Calculated properties

r²SCAN+D3(BJ) predicts that TaO2H in R3m (remark: without LO-TO splitting) has a maximum zone-center phonon frequency (no LO-TO splitting) of 2194 cm⁻¹.
r²SCAN gives W3Zn in Pm-3n a density of electronic states g(E) within roughly 0.2 eV on either side of the Fermi level of 0.367 states/eV per atom.
PET-OMAD-S (machine-learned potential) predicts that nickel diphosphide in P21/c has a compression modulus of 129 GPa.
PET-MAD-S 1.6 (machine-learned potential) gives Fr2NaGaF6 in Fm-3m a wavenumber of the lowest-lying optical phonon at the Brillouin zone centre (negative if imaginary) of 36.61 cm⁻¹.
HSE gives Ag4SSe in P4mm a calculated E_gap of 1.7 eV.
MACE-MPA-0 (machine-learned potential) gives Nb3Mo3AgAl in R3 an elastic stiffness c44 of 89.64 GPa, a VRH Poisson's ratio of 0.323, a speed of sound (longitudinal, polycrystalline) of 5.409 km/s, a polycrystalline transverse sound velocity of 2.768 km/s and a Debye temperature from elastic wave velocities of 362.0 K.
GGA-PBEsol gives LaNi2B2C in I4/mmm a wavenumber of the lowest-lying optical phonon at the Brillouin zone centre (negative if imaginary) of 142.4 cm⁻¹.
LDA predicts that Al3PAs2 in Imm2 (at 4 GPa) has a volume of 21 Å^3/atom.
sX-LDA gives alpha-oxygen in C2/m (at 3 gigapascals) a net magnetization of 1.0 μ_B/atom.
GGA-PBEsol gives tantalum pentoxide in C2/m (biaxially strained by +2% in the (100) plane, cell otherwise fixed) a static dielectric constant of 16. Experiment gives unstrained Ta2O5 (phase not stated) a static permittivity of 25 (bulk material).
GGA-PBEsol predicts that manganese aluminum in Pm-3m has a density of electronic states g(E) within roughly 0.2 eV on either side of the Fermi level of 1.065 states/eV per atom, an average v_F of 2.594 10⁵ m/s, a spin polarization near the Fermi level of -83.56 % and a largest local spin magnetic moment μ_spin of 1.835 Bohr magnetons. In experiments on MnAl (τ, P4/mmm), the ordered moment is 1.94 μB (for Mn).
r²SCAN predicts that YScSi in P4/nmm has a volume of 23 Å^3/atom.